Computed values

Crystal  Space group  experimental value  Theory  Remark  Formation energy per atom [eV per atom]
ordered Hf$_{0.75}$Ti$_{0.25}$Se$_{2}$  P$\bar{3}$m1, No. 164  -  rev-vdW-DF2  -  -1.29
Al4Ga4SeSTe10  P1  -  PET-OMAD-S (machine-learned potential)  -  -0.38
Ba-Rh-Zn compound BaRh$_{2}$Zn  R$\bar{3}$m, No. 166  -  r²SCAN+SOC  -  -0.35
ZrPt$_{7}$Si$_{2}$ (zirconium platinum silicide)  I4/mmm, No. 139  -  r²SCAN+rVV10  doubtful: it includes the strain energy of another functional's geometry  -0.93
Mg-Y-Hg-Tl compound MgYHgTl  F$\bar{4}$3m, No. 216  -  r²SCAN  doubtful: it includes the strain energy of another functional's geometry  -0.41
Bi2Se2Te  R3m  Bi2Se2Te (R-3m): formation enthalpy -128 kJ/mol  PET-OMat-S+D3(BJ) (machine-learned potential)  -  -0.35
Na$_{4}$Al$_{3}$GaP$_{4}$H$_{4}$  Cm, No. 8  -  PBEsol  -  -0.43
post-titanite CaGe$_{2}$O$_{5}$  -  -  LDA  doubtful: it includes the strain energy of another functional's geometry  -2.49
Sr-Pd-Cu-Ga compound Sr$_{2}$Pd$_{4}$CuGa$_{3}$  P$\bar{4}$m2, No. 115  -  MS-B86bl  -  -0.63
ScNb$_{2}$B$_{6}$ (scandium niobium boride)  P6/mmm, No. 191  -  r²SCAN  -  -0.90
CuSbS3  C2/m  -  HSE06  -  -0.09
LaScTi$_{2}$O$_{6}$ (lanthanum scandium titanium oxide)  R3, No. 146  -  LDA  doubtful: it includes the strain energy of another functional's geometry  -3.49
Ba$_{4}$GeBr$_{4}$  C2/m, No. 12  -  GAM  doubtful: it includes the strain energy of another functional's geometry  -1.52
NiAl2B2  P4/mbm  -  vdW-DF-cx  doubtful: it includes the strain energy of another functional's geometry  -0.21
RaCoN$_{3}$ (radium cobalt nitride)  C2/m, No. 12  -  PBEsol  -  -0.38
YPSe$_{4}$  P$\bar{1}$, No. 2  -  HSE06+D3(BJ)  doubtful: it includes the strain energy of another functional's geometry  -0.99
HfInSe2  R3m  -  r²SCAN  doubtful: it includes the strain energy of another functional's geometry  -1.06
La4Au6CuAgAl8  I-42m  -  r²SCAN  -  -0.75
Mg$_{6}$SnO$_{8}$ (magnesium tin oxide)  Fm$\bar{3}$m, No. 225  -  LDA  doubtful: it includes the strain energy of another functional's geometry  -2.79
Zr2Nb2CN3  R3m  -  r²SCAN  -  -1.40
TlAlPo2  I4/mcm  -  HSE06  -  -0.39
Al$_{2}$SnI$_{6}$ (aluminum tin iodide)  R3, No. 146  -  PET-OMAD-S+D3(BJ) (machine-learned potential)  -  -0.83
Ba$_{2}$CaTaO$_{6}$ (barium calcium tantalum oxide)  C2/m, No. 12  -  WC  doubtful: it includes the strain energy of another functional's geometry  -3.00
BaSnNb2O8  C2/m  -  r²SCAN  -  -2.69
Mg$_{4}$In$_{2}$N (magnesium indium nitride)  I4$_{1}$/amd, No. 141  -  r²SCAN+rVV10  -  -0.42
Sr4TaNb3O14  Amm2  -  SevenNet-l3i5 (machine-learned potential)  -  -2.90
Ba$_{6}$TiO$_{8}$ (barium titanium oxide)  Fm$\bar{3}$m, No. 225  -  SevenNet-l3i5+D3(BJ) (machine-learned potential)  -  -2.68
Cr4ZnC2P  P-6m2  -  r²SCAN  doubtful: it includes the strain energy of another functional's geometry  0.01
K$_{3}$NaNb$_{4}$O$_{12}$ (potassium sodium niobium oxide)  Im$\bar{3}$m, No. 229  -  PBEsol  -  -2.63
ordered Ba$_{0.75}$Sr$_{0.25}$O$_{2}$  Immm, No. 71  -  PBEsol+D3  doubtful: it includes the strain energy of another functional's geometry  -2.14
Sc$_{2}$ZrNiAu$_{2}$Al$_{3}$  Amm2, No. 38  -  PBEsol  -  -0.75
Hf-Co-Zn compound Hf$_{3}$Co$_{2}$Zn$_{3}$  P$\bar{6}$2m, No. 189  -  PBEsol  -  -0.34